According to r²SCAN, SmRhGe [Pnma, no. 62] has a DOS at EF of 0.50 per eV per atom.
At the HSE level, AgV₂F₁₁ [I4/mcm, no. 140] shows a calculated lowest direct bandgap of 2.86 eV, a calculated band gap including spin-orbit coupling of 2.66 eV and a calculated minimum direct band gap with spin-orbit coupling of 2.70 eV.
At the r2SCAN+rVV10 shifted to the HSE06 gap level, AgSeCl₄ [C2/c, no. 15] shows a refractive index n for 589 nm light polarised normal to (001) of 0.64, a refractive index nb at 589 nm of 2.12 and an index of refraction for a-polarized light (589 nm) of 2.33.
At the r2SCAN+rVV10 level, Bi4VTe7 [P-3m1] shows an electric field gradient Vzz at V of 1.06 ×10²¹ V/m², an EFG asymmetry (V) of 0.00, a magnitude of the V quadrupole coupling constant of 1.33 MHz and a highest V NQR frequency of 0.285 MHz.
According to r²SCAN, LaNi₂GaP [P4/nmm, no. 129] has a shear elastic modulus of 61.2 GPa, a modulus of elasticity in tension of 159 GPa, a Poisson's ratio ν of 0.30, a mass per unit volume of 7.35 g/cm³, a modulus of hydrostatic compression of 130 GPa and a universal anisotropy factor AU of 0.41.
At the r2SCAN+U+rVV10 level, Cr₃SeBr₇ [P3m1, no. 156] shows a Curie point Tc of 63 K, a mean-field transition temperature TMF of 240 K, a ΘCW of 240 K, an energy width of the spin-wave spectrum of 67 meV, a spin-wave stiffness of 36 meV Å² and an exchange stiffness constant of 0.46 pJ/m.
According to r²SCAN, AgSc₆S₄ [Cmcm, no. 63] has an electric field gradient Vzz at Ag of -7.39 ×10²¹ V/m² and an EFG asymmetry (Ag) of 0.28.
According to r²SCAN, Mg₂Al₁₇ [R3̄m, no. 166] has a DOS at EF of 0.39 per eV per atom.